First-principles data

CaTi2O5 (P-1), using the CaGe2O5 cell parameters | r²SCAN0 | strong-absorption onset (α = 10 μm⁻¹): 6.051 eV | reflectance at 589 nm: 11.81 % | refractive index n (λ = 589 nm): 2.047 | extinction coefficient at 589 nm: 0.000 | refractive index n (λ = 193 nm): 3.063 | extinction coefficient at 193 nm: 0.512
Pd2Se3 (R-3m) | HSEsol | computed VBM–CBM gap: 0.0 eV
CoPt2Ni5 (I4/mmm) | PBEsol+DMFT | largest persistent d-electron local moment in the paramagnet: 1.656 Bohr magnetons | largest instantaneous d-shell magnetic moment: 1.900 Bohr magnetons
Rh3AgCu4 (Cm) | SevenNet-0 (machine-learned potential) | formation energy: 0.1 eV per atom
ordered Bi2Te2Se0.5S0.5 (P2/m), -2.25% strain along the [010] axis, no transverse cell relaxation | rev-vdW-DF2 | total energy per atom referenced to zero strain: 4.090 meV per atom | tension-positive uniaxial stress: -1.810 GPa
SnCdSSe (P2/m), biaxially strained by -1.6% in the (001) plane | r2SCAN | a-axis length: 6.894 angstrom | b-axis length: 4.028 angstrom | lattice constant c: 7.175 angstrom | mass density: 6.037 g cm⁻³ | average nearest-neighbor distance: 2.823 angstrom | shortest center-to-vertex distance in the Cd coordination polyhedron: 2.782 angstrom
ordered Mg0.8Zn0.2Te (R3m) | vdW-DF2 | computed VBM–CBM gap: 1.3 eV
Pb3MgSe4 (R-3m), -1.5% uniaxial strain along [1-100] | PET-OMAD-S (machine-learned potential) | total energy per atom referenced to zero strain: 0.744 meV per atom | tension-positive uniaxial stress: -0.608 GPa